Simulation summary

* TaNbB4 in No. 47, (1+1) SL: PBEsol+DMFT largest lasting moment of a d shell in the paramagnet 0.069 μB, largest instantaneous moment of a d shell 1.677 μB, mass enhancement of the quasiparticles 1.037
* YZn3Ni2 in Cmmm: PBEsol+DMFT largest lasting moment of a d shell in the paramagnet 0.055 μB, largest instantaneous moment of a d shell 0.952 μB, mass enhancement of the quasiparticles 1.164
* LuScTi4Co6 in No. 139, pressurized to 5 GPa: PBEsol+DMFT largest lasting moment of a d shell in the paramagnet 0.368 μB, largest instantaneous moment of a d shell 1.616 μB, mass enhancement of the quasiparticles 1.534
* MnHfO3 in No. 148, in the MnPtO3 lattice: PBEsol+DMFT largest lasting moment of a d shell in the paramagnet 4.814 μB, largest instantaneous moment of a d shell 4.833 μB
* SrNiSO6 in P312: PBEsol+DMFT largest lasting moment of a d shell in the paramagnet 0.000 μB, largest instantaneous moment of a d shell 1.177 μB
* Pd4NiAu in No. 123: PBEsol+DMFT largest lasting moment of a d shell in the paramagnet 0.735 μB, largest instantaneous moment of a d shell 1.074 μB, mass enhancement of the quasiparticles 1.627
* CaMnRhP2 in No. 119, -1% uniaxial strain parallel to [100]: PBEsol+DMFT largest lasting moment of a d shell in the paramagnet 0.401 μB, largest instantaneous moment of a d shell 1.964 μB, mass enhancement of the quasiparticles 1.343
* HfVF6 in Fm-3m: PBEsol+DMFT largest lasting moment of a d shell in the paramagnet 2.955 μB, largest instantaneous moment of a d shell 2.983 μB